Crystal & Symmetry & Method & Mass per unit volume [g/cc] & Energy relative to competing phases [meV/atom] & Cohesive energy [eV atom⁻¹] \\
\hline
alpha-CuV2O6 & P-1, no. 2 & r2SCAN+rVV10 & 4.52 & -20 & 5.62 \\
MgBeTe2 & I-42d & r2SCAN+rVV10 & 4.37 & 38 & 3.38 \\